Task: estimate the G0W0@ωB97X-D3(BJ)//ωB97X-D3(BJ) result for gaseous Ru(CO)3(tBu-dad) (name: tricarbonyl(1,4-di-tert-butyl-1,4-diazabutadiene)ruthenium) (remark: not checked against measurements).
Answer: IE of occupied level 1, numbered from the top with degenerate levels merged 6.2 eV, IE of occupied level 2, numbered from the top with degenerate levels merged 8.3 eV, IE of occupied level 3, numbered from the top with degenerate levels merged 8.8 eV, IE of occupied level 4, numbered from the top with degenerate levels merged 9.1 eV, IE of occupied level 5, numbered from the top with degenerate levels merged 9.9 eV and IE of occupied level 6, numbered from the top with degenerate levels merged 11.1 eV

Task: estimate the G0W0@ωB97X-D3(BJ)//ωB97X-D3(BJ) result for gaseous LuO (name: lutetium monoxide) (remark: not checked against measurements).
Answer: IE of occupied level 1, numbered from the top with degenerate levels merged 7.0 eV, IE of occupied level 2, numbered from the top with degenerate levels merged 9.4 eV, IE of occupied level 3, numbered from the top with degenerate levels merged 9.6 eV, IE of occupied level 4, numbered from the top with degenerate levels merged 15.5 eV, IE of occupied level 5, numbered from the top with degenerate levels merged 15.8 eV and IE of occupied level 6, numbered from the top with degenerate levels merged 24.4 eV